Simulation summary

Compound	Space group	Case	Method	Calculated band gap [eV]	measured
tetragonal ZrPtCoZn	No. 119	-	HSE	0.00	-
rhombohedral BS	No. 160	-	r2SCAN+rVV10	2.23	BS (rhombohedral (r-BS), R-3m): optical gap = 3.1 eV (powder, absorption onset at 400 nm, p-type, UV-vis absorption)
rhombohedral SnTi₂Se₆	No. 148	-	r2SCAN+D3(BJ)	0.00	-
orthorhombic Y₂Ir₂In	No. 71	under biaxial strain of -1.5% in the (100) plane	GGA-PBEsol	0.00	-